DFT results

Task: estimate the r2SCAN+rVV10 result for the P21/c phase of ZrO$_{2}$ (clamped to the polar phase's (011) plane at -3% biaxial strain, in its own lowest orientation).
Answer: mass density ρ 5.779 g/cm^3 and effective polar-mode frequency 339 cm⁻¹

Task: estimate the PBEsol result for C randomly substituted for N in tantalum mononitride (TaN) [No. 225] (12.0 per 100 lattice sites, or 24% of the N sites) (remark: the perfect host distorts too).
Answer: ρ$_{calc}$ 15.2 g/cm^3 and volume dilatation referred to a perfect lattice of as many sites (uncertain by no less than 0.5 percentage points) 1.3 %

Task: estimate the r2SCAN+rVV10 result for HfO$_{2}$:La,Gd (P21/c monoclinic), La on 3.12% and Gd on 3.12% of cation sites, compensating vacancies on 1.56% of O sites (stress-free, one quasi-random Hf30LaGdO63 cell).
Answer: mass density ρ 9.946 g/cm^3 and effective polar-mode frequency 334 cm⁻¹

Task: estimate the r2SCAN+rVV10 result for wurtzite AlN co-doped with Mg (25% of cation sites) and Ta (12.5% of cation sites) ((0001) film at 0% biaxial strain, one quasi-random Al30Mg12Ta6N48 cell).
Answer: mass density ρ 4.369 g/cm^3, effective polar phonon frequency perpendicular to c 611 cm⁻¹ and effective polar phonon frequency along c 537 cm⁻¹

Q: What does r2SCAN+rVV10 give for tetragonal P42/nmc HfO$_{2}$ co-doped with Sc on 3.12% of cation sites and H on 1.56% of anion sites (stress-free, one quasi-random Hf31ScO63H cell)?
A: The mass density ρ is 10.394 g/cm^3 and the effective polar-mode frequency is 151 cm⁻¹.

Q: What does r2SCAN+rVV10 give for germanium-doped Hf$_{0.5}$Zr$_{0.5}$O$_{2}$ in the polar Pca2_1 phase, Ge on 6.25% of cation sites (stress-free, one quasi-random Hf15Zr15Ge2O64 cell)?
A: The mass density ρ is 8.093 g/cm^3 and the effective polar-mode frequency is 295 cm⁻¹.

Q: What does PBEsol give for randomly placed interstitial O atoms in Al3Sc [Pm-3m] (2.9 per 100 lattice sites)?
A: The ρ$_{calc}$ is 3.08 g/cm^3 and the volume dilatation referred to a perfect lattice of as many sites (uncertain by no less than 0.5 percentage points) is 1.7 %.

Task: estimate the r2SCAN+rVV10 result for Hf$_{0.5}$Zr$_{0.5}$O$_{2}$, polar orthorhombic Pca21 structure, O sublattice 1.56% vacant with no charge compensation ((001) film at 0% biaxial strain, one quasi-random Hf16Zr16O63 cell).
Answer: mass density ρ 8.264 g/cm^3 and effective polar-mode frequency 312 cm⁻¹

Q: What does r2SCAN+rVV10 give for wurtzite GaN co-doped with Sr (12.5% of cation sites) and Hf (12.5% of cation sites) (stress-free, one quasi-random Ga36Sr6Hf6N48 cell)?
A: The mass density ρ is 6.486 g/cm^3, the effective polar phonon frequency perpendicular to c is 476 cm⁻¹ and the effective polar phonon frequency along c is 447 cm⁻¹.

Q: What does r2SCAN+rVV10 give for P21/c HfO$_{2}$ with 6.25% of the cations replaced by Lu, charge-balanced by O vacancies at 1.56% site concentration (stress-free, one quasi-random Hf30Lu2O63 cell)?
A: The mass density ρ is 10.097 g/cm^3 and the effective polar-mode frequency is 343 cm⁻¹.

Task: estimate the r2SCAN+rVV10 result for monoclinic (P21/c) Hf0.5Zr0.5O2 with Pb on 9.38% of the cation sites and compensating vacancies on 4.69% of the O sites (stress-free, one quasi-random Zr15Hf14Pb3O61 cell).
Answer: mass density ρ 8.046 g/cm^3 and effective polar-mode frequency 295 cm⁻¹

Q: What does r2SCAN+rVV10 give for wurtzite Al0.75Sc0.25N with Hf on 6.25% of the cation sites and compensating vacancies on 2.08% of the cation sites ((0001) film at 0% biaxial strain, one quasi-random Al32Sc12Hf3N48 cell)?
A: The mass density ρ is 3.952 g/cm^3, the effective polar phonon frequency perpendicular to c is 611 cm⁻¹ and the effective polar phonon frequency along c is 449 cm⁻¹.